First-principles data

## zircon (ZrSiO4), Li replacing Zr
DD-RSH-CAM results
(3+/2+) defect level above the top of the valence band: 0.53 eV
(3+/2+) defect level below the bottom of the conduction band: 7.46 eV
(2+/+) defect level above the top of the valence band: 1.44 eV
(2+/+) defect level below the bottom of the conduction band: 6.55 eV
(+/-) defect level above the top of the valence band: 2.19 eV
(+/-) defect level below the bottom of the conduction band: 5.80 eV

## m-hafnium oxide, H interstitial neighboring Ta replacing Hf, ground-state structure at each charge state q
HSE results
remark: not checked against measurements
(0/-) defect level above the top of the valence band: 4.98 eV
dε(0/-1)/dP, referenced to the VBM: 18 meV/GPa
pressure coefficient of E_C − ε(0/-1): -18 meV/GPa

## diamond cubic Si (Fd-3m), Bi on Si's site next to Pt on Si's site, net spin 1 μB at charge 0 and 0 μB at charge -1, in a metastable form at charge -1
HISS results
remark: the spin is unsure; this method missed its lab check
(0/-) defect level above the top of the valence band: 1.06 eV
(0/-) defect level below the bottom of the conduction band: 0.36 eV

## α-alumina (R-3c), Y replacing Al neighboring Si replacing Al, ground-state structure at each charge state q
DD-r2SCAN results
remark: not checked against measurements
(+/-) defect level above the top of the valence band: 8.02 eV
dε(+1/-1)/dP, referenced to the VBM: 43 meV/GPa
pressure coefficient of E_C − ε(+1/-1): 7 meV/GPa

## zinc-blende boron phosphide (F-43m), Sr replacing B
G0W0@r2SCAN + r2SCAN relaxation energies results
remark: not converged with the cell's size; not checked against measurements
(+/0) defect level above the top of the valence band: 0.60 eV
(0/-) defect level above the top of the valence band: 1.25 eV

## monoclinic zirconia, Pd replacing Zr, μ_tot(q = +2) = 2 μB, μ_tot(q = +1) = 1 μB, q = +2 in a metastable atomic configuration
HSE results
remark: the same atoms are lower as another defect; the host itself traps this carrier about as well
(2+/+) defect level above the top of the valence band: 0.26 eV
(2+/+) defect level below the bottom of the conduction band: 5.03 eV

## alpha-quartz silica (P3_221), Mg replacing Si neighboring Al replacing Si, ground-state structure at each charge state q
DD-r2SCAN results
remark: the pair may not be bound; its two charges lie on unlike sites or axes; not checked against measurements
(-/2-) defect level above the top of the valence band: 4.70 eV

## cubic diamond (carbon), vanadium substitutional, M_tot = 0 μ_B at q = +1, M_tot = 1 μ_B at q = 0
DD-r2SCAN results
(+/0) defect level above the top of the valence band: 1.39 eV
(+/0) defect level below the bottom of the conduction band: 4.20 eV

## cubic Ga7AlAs8 (F-43m), I replacing As, ordered alloy, 16e site, 1 Al + 3 Ga neighbours at a mean 2.45 Å
r2SCAN with HSE06 band edges results
remark: spin-orbit coupling matters here, and is left out
(2+/0) defect level above the top of the valence band: 1.33 eV
(2+/0) defect level below the bottom of the conduction band: 0.15 eV

## cubic Ga3AlP4 (P-43m), Sb replacing Ga, ordered alloy
G0W0@r2SCAN + r2SCAN relaxation energies results
remark: not converged with the cell's size; not checked against measurements
(2+/+) defect level above the top of the valence band: 1.15 eV
(+/0) defect level above the top of the valence band: 1.57 eV

## Ga adatom on free-standing monolayer 2H-MoS2
r2SCAN+rVV10 + SOC results
remark: depends on the cell's size; a carrier spreads over the cell; such values missed their lab check
(+/0) defect level above the top of the valence band: 1.31 eV
(+/0) defect level below the bottom of the conduction band: 0.42 eV
vacuum-aligned ε(+1/0): -4.82 eV